Calculated properties

Task: estimate the PBEsol result for Cd2MgS3 (Cm) (remark: doubtful: it relaxed to a cell whose proportions differ from the given one's by over 8%).
Answer: volume 24.0 Å³/atom

Task: estimate the PBE result for the (010) NbScY2O7 surface (Cm) (thickness t = 14.4 Å).
Answer: ionization energy 5.46 eV

Task: estimate the WC result for a (001) film of MgSiO3 (approximately 7 Å thick, with Se on the outermost O sites).
Answer: EA 3.95 eV

Q: What does MACE-MPA-0 (machine-learned potential) give for neutral V_Ti in NiCoTiSi6 (P3m1) (36-atom supercell, referenced to the pure elements)?
A: The energy of formation is 2.80 eV.

Q: What does HSE06 give for the (010) surface of Mg3ZnO4 (C2/m) (7.6 Å film)?
A: The computed energy gap is 2.74 eV.

Q: What does PBE give for the (11-20) MgCaGe2Si2 surface (R3m) (thickness t = 5.8 Å)?
A: The work function Φ is 3.80 eV.

Task: estimate the vdW-DF-cx result for TiSiO4 (Cmmm).
Answer: volume 9.2 Å³/atom

Task: estimate the MACE-MPA-0+D3(BJ) (machine-learned potential) result for Zn2HgCdS4 (Pm).
Answer: modulus of rigidity (Hill average) 20.40 GPa and polycrystalline Young's modulus (Hill) 55.43 GPa